Calculated properties

According to r2SCAN+rVV10, VOCl3 in Pnma has an average electron effective mass of 15.00 m0.